{"compound": "SrPtCuZn", "space_group": "R3m", "method": "DFT (r2SCAN)", "(ρλ)_c [10⁻¹⁶ Ω m²]": 40.85}
{"compound": "V (vanadium)", "space_group": "Im-3m, no. 229", "system": "under uniaxial strain of -1.5% in the [111] direction", "method": "BLYP", "(ρλ)_c [10⁻¹⁶ Ω m²]": 3.525, "strain energy per atom [meV atom⁻¹]": 0.173, "tension-positive uniaxial stress [GPa]": -0.309}